{"compound": "electron-impact dissociative attachment of PtS2 gas forming PtS and S⁻", "method": "B2GP-PLYP-D3(BJ)//ωB97X-D3(BJ)", "remark": "not checked against measurements", "reaction threshold energy from thermochemistry at 0 K [eV]": 1.29}
{"compound": "gas-phase ion-pair formation e⁻ + iPrNH2 → (CH3)2CNH2⁺ + H⁻ + e⁻", "system": "parent molecule: isopropylamine", "method": "r²SCAN-D4//ωB97X-D3(BJ)", "remark": "not checked against measurements", "reaction threshold energy from thermochemistry at 0 K [eV]": 8.25}
{"compound": "the gas-phase dissociative ionization e⁻ + AlCl(OH) → AlCl⁺ + OH + 2 e⁻", "method": "ωB97M-V//ωB97X-D3(BJ)", "remark": "not checked against measurements", "reaction threshold energy from thermochemistry at 0 K [eV]": 12.49}
{"compound": "gas-phase ion-pair formation e⁻ + InMe(dmae) → In(dmae)⁺ + CH3⁻ + e⁻", "system": "dmae: 2-dimethylaminoethoxo", "method": "PBE0-D3(BJ)//ωB97X-D3(BJ)", "remark": "not checked against measurements", "reaction threshold energy from thermochemistry at 0 K [eV]": 8.32}
{"compound": "gas-phase dissociative ionization e⁻ + Ga(NHMe)3 → Ga(NHMe)2 + NHMe⁺ (rearranged) + 2 e⁻", "method": "PBE0-D3(BJ)//ωB97X-D3(BJ)", "remark": "not checked against measurements", "reaction threshold energy from thermochemistry at 0 K [eV]": 9.43}
{"compound": "dissociative electron capture by AuO yielding Au⁻ + O in the gas phase", "method": "PBE0-D3(BJ)//ωB97X-D3(BJ)", "remark": "not checked against measurements; includes a large, rough spin-orbit shift", "reaction threshold energy from thermochemistry at 0 K [eV]": 0.15}
{"compound": "gas-phase ion-pair formation e⁻ + Hf(NMe2)2(OH) → Hf(NMe2)2⁺ + OH⁻ + e⁻", "method": "r²SCAN-D4//ωB97X-D3(BJ)", "remark": "not checked against measurements", "reaction threshold energy from thermochemistry at 0 K [eV]": 9.55}
{"compound": "ion-pair process e⁻ + MoO2Cl(NH2) → [MoO2Cl]⁻ + [NH2]⁺ + e⁻ (gas phase)", "method": "PBE0-D3(BJ)//ωB97X-D3(BJ)", "remark": "not checked against measurements; a ground state's spin is unsure", "reaction threshold energy from thermochemistry at 0 K [eV]": 12.51}